Calculated properties

rhombohedral Sr3V2O8 [No. 166] was studied in a calculation of effective masses (r²SCAN on HSE06's structure, without spin-orbit coupling), where its density-of-states mass of the electrons equals 4.90 mₑ, its density-of-states mass of the holes equals 8.12 mₑ, its mean hole mass equals 3.07 mₑ, its electrons' least distance to the next band, among the states near their edge equals 0.25 eV, its electron mass in the lightest direction equals 2.38 mₑ and its electron mass in the heaviest direction equals 2.60 mₑ.
rhombohedral AlS [No. 166] was studied in a calculation of effective masses (r²SCAN on HSE06+D3's structure, without spin-orbit coupling), where its density-of-states mass of the electrons equals 1.00 mₑ, its density-of-states mass of the holes equals 2.16 mₑ, its mean hole mass equals 0.66 mₑ, its electrons' least distance to the next band, among the states near their edge equals 1.44 eV, its electron mass in the lightest direction equals 0.40 mₑ and its electron mass in the heaviest direction equals 0.48 mₑ.
Within a calculation of effective masses (r²SCAN on HSE06's structure, without spin-orbit coupling), cubic Zn3BeTe4 [No. 215] is found to have a density-of-states mass of the electrons of 0.60 mₑ, a density-of-states mass of the holes of 1.80 mₑ, a mean hole mass of 0.54 mₑ, an electrons' least distance to the next band, among the states near their edge of 0.00 eV, an electron mass in the lightest direction of 0.25 mₑ and an electron mass in the heaviest direction of 0.25 mₑ.
Within r²SCAN+rVV10, without spin-orbit coupling, at 300 K, hexagonal Rb3TeSe2 [No. 189] is found to have a density-of-states mass of the electrons of 2.40 mₑ and a density-of-states mass of the holes of 4.88 mₑ.
Sr3MoO6 [R-3] was studied in a calculation of effective masses (r²SCAN on HSE06's structure, without spin-orbit coupling), where its density-of-states mass of the electrons equals 3.72 mₑ, its density-of-states mass of the holes equals 14.92 mₑ, its mean hole mass equals 6.01 mₑ, its electrons' least distance to the next band, among the states near their edge equals 0.09 eV, its electron mass in the lightest direction equals 1.76 mₑ and its electron mass in the heaviest direction equals 2.19 mₑ.
Hf2ZrN4 [Pnma] was studied in a calculation of effective masses (r²SCAN on HSE06's structure, without spin-orbit coupling), where its density-of-states mass of the electrons equals 2.59 mₑ, its density-of-states mass of the holes equals 0.73 mₑ, its mean hole mass equals 0.73 mₑ, its electrons' least distance to the next band, among the states near their edge equals 0.00 eV, its electron mass in the lightest direction equals 0.54 mₑ and its electron mass in the heaviest direction equals 9.11 mₑ.
Within r2SCAN meta-GGA, orthorhombic BeB2C2 [No. 59] is found to have a density-of-states mass of the electrons of 0.37 mₑ, a density-of-states mass of the holes of 3.37 mₑ, an electrons' least distance to the next band, among the states near their edge of 1.89 eV, an electron mass in the lightest direction of 0.15 mₑ, an electron mass in the heaviest direction of 0.56 mₑ and a distance from the electrons' edge to the other spin's of 0.00 eV.
c-BAs was studied in a calculation of effective masses (r²SCAN on HSE06's structure, without spin-orbit coupling), where its density-of-states mass of the electrons equals 1.21 mₑ, its density-of-states mass of the holes equals 0.97 mₑ, its mean hole mass equals 0.28 mₑ, its electrons' least distance to the next band, among the states near their edge equals 0.48 eV, its electron mass in the lightest direction equals 0.30 mₑ and its electron mass in the heaviest direction equals 0.30 mₑ.
tetragonal ordered ZnSe0.5S0.5 [No. 115] was studied in r²SCAN+rVV10, where its density-of-states mass of the electrons equals 0.17 mₑ, its density-of-states mass of the holes equals 1.49 mₑ, its electrons' least distance to the next band, among the states near their edge equals 1.18 eV, its electron mass in the lightest direction equals 0.17 mₑ, its electron mass in the heaviest direction equals 0.17 mₑ and its distance from the electrons' edge to the other spin's equals 0.00 eV.
Within r²SCAN, without spin-orbit coupling, at 300 K, hexagonal YAlCO [No. 186] is found to have a density-of-states mass of the electrons of 1.50 mₑ and a density-of-states mass of the holes of 1.87 mₑ.
Within a calculation of effective masses (r²SCAN on HSE06's structure, without spin-orbit coupling), trigonal Sr3P2O2S6 [No. 147] is found to have a density-of-states mass of the electrons of 1.94 mₑ, a density-of-states mass of the holes of 6.17 mₑ, a mean hole mass of 1.99 mₑ, an electrons' least distance to the next band, among the states near their edge of 0.52 eV, an electron mass in the lightest direction of 1.50 mₑ and an electron mass in the heaviest direction of 2.28 mₑ.
wurtzite CdS [No. 186] was studied in r²SCAN, without spin-orbit coupling, at 300 K, where its density-of-states mass of the electrons equals 0.16 mₑ and its density-of-states mass of the holes equals 1.97 mₑ.
Within r²SCAN, without spin-orbit coupling, at 300 K, tetragonal CuGa3P2Se2 [No. 115] is found to have a density-of-states mass of the electrons of 0.13 mₑ and a density-of-states mass of the holes of 1.71 mₑ.
Ruddlesden-Popper Ba2ZrO4 [I4/mmm] was studied in r²SCAN, without spin-orbit coupling, at 300 K, where its density-of-states mass of the electrons equals 1.42 mₑ and its density-of-states mass of the holes equals 5.50 mₑ.
Within a calculation of effective masses (r²SCAN on HSE06's structure, without spin-orbit coupling), xenotime-type ScAsO4 is found to have a density-of-states mass of the electrons of 0.59 mₑ, a density-of-states mass of the holes of 4.09 mₑ, a mean hole mass of 2.71 mₑ, an electrons' least distance to the next band, among the states near their edge of 0.76 eV, an electron mass in the lightest direction of 0.59 mₑ and an electron mass in the heaviest direction of 0.63 mₑ.
Within r²SCAN+rVV10, rhombohedral In7Te10 [No. 155] is found to have a density-of-states mass of the electrons of 1.25 mₑ, a density-of-states mass of the holes of 5.47 mₑ, an electrons' least distance to the next band, among the states near their edge of 0.02 eV, an electron mass in the lightest direction of 0.54 mₑ, an electron mass in the heaviest direction of 1.30 mₑ and a distance from the electrons' edge to the other spin's of 0.00 eV.
triclinic CdGe2O5 [No. 2] was studied in r²SCAN+rVV10, where its density-of-states mass of the electrons equals 0.27 mₑ, its density-of-states mass of the holes equals 7.10 mₑ, its electrons' least distance to the next band, among the states near their edge equals 3.38 eV, its electron mass in the lightest direction equals 0.25 mₑ, its electron mass in the heaviest direction equals 0.29 mₑ and its distance from the electrons' edge to the other spin's equals 0.00 eV.
Within r2SCAN meta-GGA, monoclinic YWN3 [No. 15] is found to have a density-of-states mass of the electrons of 4.47 mₑ, a density-of-states mass of the holes of 1.74 mₑ, an electrons' least distance to the next band, among the states near their edge of 0.00 eV, an electron mass in the lightest direction of 1.23 mₑ, an electron mass in the heaviest direction of 4.04 mₑ and a distance from the electrons' edge to the other spin's of 0.00 eV.
Within r2SCAN meta-GGA, fluorapatite (Ca5(PO4)3F) is found to have a density-of-states mass of the electrons of 0.54 mₑ, a density-of-states mass of the holes of 11.93 mₑ, an electrons' least distance to the next band, among the states near their edge of 0.54 eV, an electron mass in the lightest direction of 0.54 mₑ, an electron mass in the heaviest direction of 0.56 mₑ and a distance from the electrons' edge to the other spin's of 0.00 eV.
triclinic RuP3 [No. 2] was studied in a calculation of effective masses (r²SCAN on HSE06's structure, without spin-orbit coupling), where its density-of-states mass of the electrons equals 1.35 mₑ, its density-of-states mass of the holes equals 2.16 mₑ, its mean hole mass equals 1.62 mₑ, its electrons' least distance to the next band, among the states near their edge equals 0.37 eV, its electron mass in the lightest direction equals 0.50 mₑ and its electron mass in the heaviest direction equals 2.01 mₑ.
Within a calculation of effective masses (r²SCAN on HSE06's structure, without spin-orbit coupling), zircon-type ScVO4 [No. 141] is found to have a density-of-states mass of the electrons of 1.12 mₑ, a density-of-states mass of the holes of 4.35 mₑ, a mean hole mass of 3.68 mₑ, an electrons' least distance to the next band, among the states near their edge of 0.78 eV, an electron mass in the lightest direction of 0.90 mₑ and an electron mass in the heaviest direction of 1.30 mₑ.
Within a calculation of effective masses (r²SCAN on HSE06's structure, without spin-orbit coupling), monoclinic RbCO2N3 [No. 6] is found to have a density-of-states mass of the electrons of 2.68 mₑ, a density-of-states mass of the holes of 11.14 mₑ, a mean hole mass of 8.40 mₑ, an electrons' least distance to the next band, among the states near their edge of 2.66 eV, an electron mass in the lightest direction of 2.76 mₑ and an electron mass in the heaviest direction of 3.41 mₑ.
Within r²SCAN+rVV10, tetragonal ordered Sn0.5Ge0.5O2 [No. 82] is found to have a density-of-states mass of the electrons of 0.48 mₑ, a density-of-states mass of the holes of 15.33 mₑ, an electrons' least distance to the next band, among the states near their edge of 4.87 eV, an electron mass in the lightest direction of 0.46 mₑ, an electron mass in the heaviest direction of 0.51 mₑ and a distance from the electrons' edge to the other spin's of 0.00 eV.
Within r²SCAN+rVV10, double perovskite Cs2NaBiBr6 is found to have a density-of-states mass of the electrons of 1.22 mₑ, a density-of-states mass of the holes of 7.50 mₑ, an electrons' least distance to the next band, among the states near their edge of 0.91 eV, an electron mass in the lightest direction of 0.47 mₑ, an electron mass in the heaviest direction of 0.47 mₑ and a distance from the electrons' edge to the other spin's of 0.00 eV.
cubic MgPo [No. 216] was studied in r2SCAN meta-GGA, where its density-of-states mass of the electrons equals 0.12 mₑ, its density-of-states mass of the holes equals 3.05 mₑ, its electrons' least distance to the next band, among the states near their edge equals 3.78 eV, its electron mass in the lightest direction equals 0.12 mₑ, its electron mass in the heaviest direction equals 0.12 mₑ and its distance from the electrons' edge to the other spin's equals 0.00 eV.
Within r2SCAN meta-GGA, Ga4GeSb2Se [I-4] is found to have a density-of-states mass of the electrons of 0.06 mₑ, a density-of-states mass of the holes of 0.90 mₑ, an electrons' least distance to the next band, among the states near their edge of 0.81 eV, an electron mass in the lightest direction of 0.06 mₑ, an electron mass in the heaviest direction of 0.08 mₑ and a distance from the electrons' edge to the other spin's of 0.00 eV.
γ′-GaSe was studied in a calculation of effective masses (r²SCAN on HSE06+D3's structure, without spin-orbit coupling), where its density-of-states mass of the electrons equals 0.70 mₑ, its density-of-states mass of the holes equals 0.58 mₑ, its mean hole mass equals 0.33 mₑ, its electrons' least distance to the next band, among the states near their edge equals 1.03 eV, its electron mass in the lightest direction equals 0.29 mₑ and its electron mass in the heaviest direction equals 0.29 mₑ. Measurements on GaSe (hexagonal, P63/mmc) find an electron mass of 1.6 m_e (along c). Measurements on GaSe (phase not stated) find a hole mass of 0.5 m_e (density-of-states, approximate value, p-type, Hall constant).
zinc-blende CdTe [No. 216] was studied in r2SCAN meta-GGA, where its density-of-states mass of the electrons equals 0.09 mₑ, its density-of-states mass of the holes equals 1.74 mₑ, its electrons' least distance to the next band, among the states near their edge equals 3.76 eV, its electron mass in the lightest direction equals 0.10 mₑ, its electron mass in the heaviest direction equals 0.10 mₑ and its distance from the electrons' edge to the other spin's equals 0.00 eV. Measurements on it find an electron mass of 0.098 m_e.
Within r²SCAN+rVV10, anti-Ruddlesden-Popper Sr4Sb2O is found to have a density-of-states mass of the electrons of 0.31 mₑ, a density-of-states mass of the holes of 1.03 mₑ, an electrons' least distance to the next band, among the states near their edge of 0.46 eV, an electron mass in the lightest direction of 0.19 mₑ, an electron mass in the heaviest direction of 0.89 mₑ and a distance from the electrons' edge to the other spin's of 0.00 eV.
Within r²SCAN+rVV10, monoclinic ZrSnF6 [No. 13] is found to have a density-of-states mass of the electrons of 2.21 mₑ, a density-of-states mass of the holes of 1.65 mₑ, an electrons' least distance to the next band, among the states near their edge of 0.19 eV, an electron mass in the lightest direction of 0.68 mₑ, an electron mass in the heaviest direction of 11.42 mₑ and a distance from the electrons' edge to the other spin's of 0.00 eV.
Within r2SCAN meta-GGA, cubic Sc3Ga5O12 [No. 230] is found to have a density-of-states mass of the electrons of 0.77 mₑ, a density-of-states mass of the holes of 8.24 mₑ, an electrons' least distance to the next band, among the states near their edge of 0.16 eV, an electron mass in the lightest direction of 0.89 mₑ, an electron mass in the heaviest direction of 0.89 mₑ and a distance from the electrons' edge to the other spin's of 0.00 eV.
Within r²SCAN+rVV10, orthorhombic Ti2Sn3O10 [No. 35] is found to have a density-of-states mass of the electrons of 1.67 mₑ, a density-of-states mass of the holes of 2.01 mₑ, an electrons' least distance to the next band, among the states near their edge of 0.23 eV, an electron mass in the lightest direction of 1.63 mₑ, an electron mass in the heaviest direction of 3.45 mₑ and a distance from the electrons' edge to the other spin's of 0.00 eV.